First-principles data

Q: What does r²SCAN give for BaAl$_{2}$NF$_{5}$ [Immm]?
A: The volume per atom is 13.3 Å³ per atom.

Q: What does PBE+U give for MnCr2O5 [P-1]?
A: The volume per atom is 10.4 Å³ per atom.

Q: What does GGA-PBE give for U$_{2}$CrMn$_{3}$ [Ama2]?
A: The volume per atom is 14.5 Å³ per atom.

Q: What does HSE give for CsLuF4 [P63/mmc]?
A: The volume per atom is 18.0 Å³ per atom.

Q: What does GGA-PBE give for ordered Cs$_{0.5}$K$_{0.5}$ [Cmcm]?
A: The volume per atom is 95.0 Å³ per atom.

Task: estimate the r²SCAN result for Ca$_{5}$Pt$_{3}$Au$_{2}$ [P4/mmm].
Answer: volume per atom 21.9 Å³ per atom

Q: What does r²SCAN give for Mn2Fe3CoB2 [Amm2]?
A: The volume per atom is 10.0 Å³ per atom.

Task: estimate the r2SCAN+D4 result for monoclinic lithium zirconium oxide [C2/c].
Answer: volume per atom 10.0 Å³ per atom